Calculated properties

* Ni17Zr2 (space group #194): DFT-r2SCAN crystal density 8.80 g/cc, formation energy ΔEcp relative to the most competing phases 39 meV per atom, cohesive energy per atom 4.91 eV per atom, electronic density of states at the Fermi level N(EF) 0.973 per eV per atom
* AlFeS7Sm3(21-31) (space group #173): DFT-r2SCAN surface energy 0.75 J m⁻²
* InAsTe3 (space group P21/m): r²SCAN+rVV10 mean atomic volume 30.1 Å3/atom
* CrB-type SiZr: DFT-r2SCAN shear modulus 99 GPa, Young modulus 243 GPa
* TaTe4 (space group P4/mcc): r²SCAN+rVV10 magnetic moment 0.00 μB/atom
* Al4(P2S6)3 (space group C2): r²SCAN+rVV10 crystal density 2.53 g/cc, formation energy ΔEcp relative to the most competing phases -15 meV per atom, cohesive energy per atom 3.89 eV per atom
* As2S2Te (space group #12): r²SCAN+rVV10 enthalpy of formation -0.09 eV per atom
* K3Li3P2 (space group #156): AFQMC on cohesion (against r²SCAN) auxiliary-field quantum Monte Carlo correction to the cohesive energy 0.02 eV per atom
* LaO6RuSrZn (space group #4): DFT-r2SCAN shear modulus 62 GPa, Young modulus 165 GPa
* Ge3TeSe2 (space group P-3m1): r²SCAN+rVV10 magnetic moment 0.00 μB/atom
* RbLiS (space group P4/nmm): r²SCAN+rVV10 shear modulus 17 GPa, Young modulus 43 GPa
* InGeSe (space group R-3m): vdW-DF-cx energy of exfoliation 17.6 meV Å⁻²
* CaAl2S4 (space group Fddd): DFT-r2SCAN enthalpy of formation -1.64 eV per atom
* CsO2Sb(1 1 0) (space group #15): DFT-r2SCAN surface energy 0.21 J m⁻²
* C15 HfNi2 (space group #227): DFT-PBEsol bulk modulus K 198 GPa
* C2Nb2Ti (space group #12): DFT-r2SCAN bulk modulus K 213 GPa
* Al8Cu4Ho (space group #139): DFT-r2SCAN mean atomic volume 14.9 Å3/atom
* Dy2Ga3Ir (space group #194): DFT-r2SCAN bulk modulus K 116 GPa
* As2CoMgO7 (space group #14): r²SCAN+U mean atomic volume 12.2 Å3/atom
* beta-BeLi2O4Si: a photovoltaic cell's simulation (drift-diffusion, with HSE06's gap and AMSET on r²SCAN's bands) monochromatic cell efficiency η at 520 nm 0.00 %
* CaO12Ru3 (space group #9): DFT-r2SCAN maximum on-site magnetic moment 0.25 μB, saturation magnetization 0.08 T, unsigned degree of spin polarisation at EF 100 %, E(lowest non-FM order) − E(FM) 6 meV per magnetic atom
* CuHg3Pd4 (space group #123): DFT-r2SCAN (remark: not an altermagnet) current spin polarization P (maximized over direction) 0.00 %, maximum altermagnetic spin splitting 0.00 eV, average AM spin splitting 0.000 eV
* delafossite CuFeO2 (space group #166), start: r²SCAN: spin-polarised G₀W₀@r²SCAN E(lowest empty d) − E_CBM (G0W0, r2SCAN starting point) 0.00 eV
* AsSiTe3 (space group #148): DFT-HSE06 calculated smallest direct gap 1.15 eV
* Y6Ni2Rh (space group Immm), (112) surface, no spin: DFT-r2SCAN surface energy 1.15 J m⁻²
* CdTe2Zn (space group #122): the relaxation of a second structure type (r²SCAN) calculated change in the Kohn–Sham gap on adopting the α-NaFeO2 structure type -1.42 eV, V(α-NaFeO2 type)/V(original phase) − 1 -18.6 %
* B4Ca5O14Te (space group #128): DFT-r2SCAN calculated E_gap 3.62 eV
* spinel GeMg2O4: DFT-r2SCAN mean linear thermal expansion coefficient at room temperature within the full quasi-harmonic approximation (r2SCAN) 6.9 ×10⁻⁶ K⁻¹, proportion of the positive part of the thermal expansion coefficient α at room temperature cancelled by phonons with Grüneisen parameter γ < 0, from the r2SCAN functional 0.00 %
* Rb3AsS4 (space group I-43m): DFT-r2SCAN enthalpy of formation -1.01 eV per atom
* BaO2Zn (space group #152): DFT-r2SCAN crystal density 5.80 g/cc, formation energy ΔEcp relative to the most competing phases -11 meV per atom, cohesive energy per atom 4.56 eV per atom
* ZrMnPt6 (space group P4/mmm): DFT-r2SCAN bulk modulus K 232 GPa
* MgCN2 (space group R-3m): DFT-HSE06 calculated smallest direct gap 5.90 eV